Calculated properties

According to HSE06 with spin–orbit coupling, CB electrons in L21 Ru2NbAl has a maximum S²σ/τ at 300 K of 5.3 ×10¹⁰ W/(m K² s), a maximum S²σ/τ at 600 K of 15 ×10¹⁰ W/(m K² s) and a maximum S²σ/τ at 900 K of 28 ×10¹⁰ W/(m K² s). At the DFT-r2SCAN level, LiPdGaF6 (P-31c) shows a lattice vibrational free energy at 50 K of 55 meV atom⁻¹, a lattice vibrational free energy at 100 K of 53 meV atom⁻¹, a lattice vibrational free energy at 200 K of 43 meV atom⁻¹, a lattice vibrational free energy at 298 K of 24 meV atom⁻¹, a lattice vibrational free energy at 600 K of -71 meV atom⁻¹ and a lattice vibrational free energy at 1000 K of -255 meV atom⁻¹. At the r²SCAN+U level, Mg2CrV3O8 (No. 148) (calculated at 600 K) shows a lattice component of thermal conductivity (κl) of 14 W m-1 K-1, a monoisotopic lattice thermal conductivity of 14 W m-1 K-1, a κ_lat (grain size 100 nm) of 8.8 W m-1 K-1, a lattice thermal diffusivity of 3.9 mm²/s, a volumetric specific heat at constant volume of 3.58 MJ/(m³ K) and a mode-heat-capacity-weighted average anharmonic linewidth as a percentage of frequency of 1.7. According to r²SCAN+rVV10, BaAu2GeSe3S (No. 1) has a distance to the convex hull of 25 meV atom⁻¹, an energy of cohesion of 3.93 eV/atom, a mass density of 6.76 g/cm^3 and a ΔHf (incl. SOC) of -0.780 eV/atom. According to HSE06 with spin–orbit coupling, CB electrons in Ba2GeO2S2 (No. 11) has a maximum S²σ/τ at 300 K of 4.0 ×10¹⁰ W/(m K² s), a maximum S²σ/τ at 600 K of 14 ×10¹⁰ W/(m K² s) and a maximum S²σ/τ at 900 K of 29 ×10¹⁰ W/(m K² s). At the DFT-r2SCAN level, MgSiAsP (No. 9) (calculated at 300 K) shows a median mean free path of heat carriers of 210 nm, a median heat-carrier speed of 3.4 km/s and a median relaxation time of heat-carrying phonons of 51 ps. At the DFT-r2SCAN level, the Pd(3d) photoemission peak of palladseite (Pd17Se15) (reference: palladium, in space group 225) shows an electron binding energy with the Fermi level taken as zero of 335.98 eV, a BE shift of 0.90 eV, an initial-state core-level shift of 0.44 eV and a final-state contribution to the core-level shift of 0.46 eV. According to DFT-r2SCAN, ordered AlAs0.5P0.5 (No. 122) has a maximum thickness-shear-mode (TSM) coupling coefficient k² of 0.0 %, a largest effective e31 of a substrate-clamped film of 0.03 C m⁻² and a maximum thin-film energy harvesting figure of merit of 0 GPa. At the DFT-r2SCAN level, AgZrSi2O7 (No. 5) (calculated at 300 K) shows a 50% quantile of the κL-weighted phonon frequency distribution for a 100 nm grain size of 90 cm-1 and a 90% quantile of the κL-weighted phonon frequency distribution for a 100 nm grain size of 321 cm-1. According to r²SCAN with spin–orbit coupling, p-type conduction in ordered MgSn0.5Ge0.5P2 (No. 82) has a thermoelectric power at 300 K and a carrier density of 1e+18 cm⁻³ of 506 μV/K, a thermoelectric power at 300 K and a carrier density of 1e+19 cm⁻³ of 319 μV/K, a thermoelectric power at 300 K and a carrier density of 1e+20 cm⁻³ of 171 μV/K and a thermoelectric power at 300 K and a carrier density of 1e+21 cm⁻³ of 68 μV/K. At the r²SCAN+rVV10 and r²SCAN level, Sr3Mg2Cu2Sb4 (P-3m1) shows a frequency of the strongest IR mode of 242 cm-1, an intensity of the strongest IR band of 709 km/mol, a total intensity of the IR-active modes of 2130 km/mol and a highest longitudinal-optic (LO) polar mode frequency of 267 cm-1. At the HSE06 with spin–orbit coupling level, PtGeSe4 (No. 12) shows a thermoelectric power of the undoped crystal at 600 K with density-of-states scattering of 646 μV/K and a thermoelectric power of the undoped crystal at 900 K with density-of-states scattering of 470 μV/K.